| formula | space group | system | functional | remark | electron affinity [eV] |
|---|---|---|---|---|---|
| rhombohedral Br2CsI(11-20) surface | R-3m, No. 166 | 9.6 Å thick film | WC | - | 4.06 |
| monoclinic beryllium mercury zinc selenide (Be2HgZnSe4) | Cm, No. 8 | (010)-oriented surface, 3.9 Å thick film | PBEsol+D3(BJ) | - | 3.33 |
| KAgF6 | R-3m | (11-20) surface, 11.5 Å film | LDA | - | 8.51 |
| rhombohedral rubidium lithium bismuth chloride (RbLi2BiCl6) | R-3, No. 148 | (11-20)-oriented surface, 9.9 Å thick film | BLYP+D3(BJ) | doubtful: the cell's symmetry or starting geometry may have kept it from a lower structure | 3.52 |
| trigonal BGaNP(11-20) surface | P3m1, No. 156 | 7.9 Å thick film | LDA | - | 4.25 |
| monoclinic strontium calcium oxide (Sr5CaO6) | C2/m, No. 12 | (010)-oriented surface, 16.1 Å thick film | PBEsol | - | 1.18 |
| trigonal calcium cadmium oxide (Ca2CdO3) | P-3m1, No. 164 | (10-10)-oriented surface, 5.9 Å thick film | rSCAN | - | 3.03 |
| orthorhombic AsGaInP(010) surface | Pmm2, No. 25 | 10.2 Å thick film | HSE06 | - | 4.01 |
| orthorhombic O5Si2Zn(001) surface | Cmcm, No. 63 | 9.7 Å thick film | mTASK | - | 1.97 |
| orthorhombic F5Rb2Sb(001) surface | Cmcm, No. 63 | 6.8 Å thick film | r2SCAN+D4 | - | 1.33 |
| tungsten molybdenum vanadium selenide (WMoVSe6) | - | neutral Mo-on-Se antisite (next to 2 Mo and 1 W) in a sheet, supercell size: 27 atoms | PBEsol | doubtful | 4.68 |
| monoclinic Ag2CdGeSe3Te(010) surface | Cm, No. 8 | 16.8 Å thick film | LDA | - | 5.13 |